| compound | case | functional | result |
|---|---|---|---|
| gaseous BH2(OH2)⁻ | singlet, in loosely held pieces, anion of: aquadihydridoboron | ωB97X-D3(BJ) | shortest B-H distance 1.260 Å; B-O distance 1.290 Å |
| gaseous BH3(thf)⁺ | doublet, cation of: trihydrido(tetrahydrofuran)boron | ωB97X-D3(BJ) | shortest B-H distance (center to ligand) 1.183 Å; longest B-H distance (center to ligand) 1.278 Å; B-O distance 1.438 Å; smallest H-B-H angle 63 degrees; largest H-B-H angle 121 degrees; smallest H-B-O angle 112 degrees |
| gaseous BH(AsH3)⁺ | doublet, rearranged, cation of: (arsine)hydridoboron | ωB97X-D3(BJ) | shortest B-H distance 1.178 Å; B-As distance 2.063 Å |
| gaseous BH3(NH3)⁺ | doublet, cation of: amminetrihydridoboron | ωB97X-D3(BJ) | shortest B-H distance (center to ligand) 1.178 Å; longest B-H distance (center to ligand) 1.274 Å; B-N distance 1.558 Å; smallest H-B-H angle 55 degrees; largest H-B-H angle 120 degrees; smallest H-B-N angle 114 degrees |